{"compound": "Σ3 (112)[11̄0] symmetric tilt grain boundary in CsCl-type RuAl with interstitial O", "system": "energetically preferred interstitial position, 0.87 nm² of boundary area per solute atom", "method": "r2SCAN", "remark": "not checked against measurements; the host has moments that may be an artifact", "segregation energy from an interstitial site in bulk RuAl (negative if bound) [eV]": -0.61}